1. wurtzite GaN (P63mc), Cd on Ga's site next to Cd on Ga's site, charge -1, spin 1/2, about Cs symmetry: r2SCAN on HSE06 geometries integrated spin density summed over all Cd sites 0.06 electrons, integrated spin density summed over all Ga sites -0.02 electrons, integrated spin density summed over all N sites 0.95 electrons
2. rutile SnO₂ (P4₂/mnm), Sn-site Cd (Cd(Sn)), spin-3/2 center with charge +1 and roughly C1 symmetry: DD-PBE0 on HSE06 geometries integrated spin density summed over all Cd sites 0.15 electrons, integrated spin density summed over all O sites 2.90 electrons, integrated spin density summed over all Sn sites -0.04 electrons
3. bixbyite In₂O₃ (Ia3̄), In-site Cd (Cd(In)), charge state +1, S = 1, In site with 6 O neighbors at 2.19 Å on average, approximate C2 symmetry: DD-PBE0 on HSE06 geometries (remark: a lower, rearranged state exists) integrated spin density summed over all Cd sites 0.07 electrons, integrated spin density summed over all In sites -0.05 electrons, integrated spin density summed over all O sites 1.98 electrons